| Formula | Space group | System | Functional | Remark | Result |
|---|---|---|---|---|---|
| Zr6CoSn2 | P-62m, #189 | neutral Zr vacancy defect (14-fold site), 27-atom supercell | DFT (LDA) | - | density of states within about 0.4 eV of the Fermi level 1.059 states/eV per atom |
| ordered GaSe0.75S0.25 | C2/m, #12 | - | HSE06+D3(BJ) | - | calculated widest gap near the Fermi level 2.001 eV; calculated gap between filled and empty levels 2.001 eV |
| Sc8C5 | C2/m | neutral C vacancy (site 2 of 3), 26-atom cell, Sc-rich | r2SCAN+D3(BJ)-ATM | - | defect formation energy 0.37 eV |
| GaAlNP | Pmn21, #31 | Al-site Mn, 12.5% Mn doping | HISS | - | calculated widest gap near the Fermi level 0.517 eV; calculated gap between filled and empty levels 0.517 eV; net spin moment of the cell 4 μB; largest spin moment on one atom 3.869 μB |
| (100)-oriented MnPt7Si2 surface | I4/mmm, #139 | 3.9 Å thick layer | HSE12s | not the ground state | net moment 0.51 μB/atom |
| NbVI6 | P-31m, #162 | neutral interstitial Li atom, 24-site supercell, all Δμ = 0 relative to the elemental phases | N12 | doubtful: it includes the strain energy of another functional's geometry | defect formation energy -1.15 eV |
| Ruddlesden-Popper K3Ni2F7 | - | K-site Sr (9-fold site), 1 in every 6 substituted | AM05 | not the ground state | substitution energy -2.41 eV |
| VMo3 | - | (010)-oriented slab, slab thickness ca. 9 Å, Miller indices {110} referred to the underlying cubic lattice | DFT-HSE06 | - | calculated band gap 0.00 eV |
| AsP5 | - | neutral P-on-As antisite in a sheet, 30-atom cell | BEEF-vdW | doubtful | electron affinity 4.39 eV |
| ScIrCoGa | F-43m, #216 | - | DFT-PBEsol | - | density of states within about 0.4 eV of the Fermi level 0.358 states/eV per atom |
| BaSiP2O8 | C2/m, #12 | P-site As, 1 in every 8 substituted | PBEsol+D3(BJ) | doubtful: it includes the strain energy of another functional's geometry | substitution energy 4.37 eV |
| HfTaSnS6 | P3m1, #156 | neutral Ta vacancy defect, 36-atom supercell | MS-B86bl | - | density of states within about 0.4 eV of the Fermi level 0.197 states/eV per atom |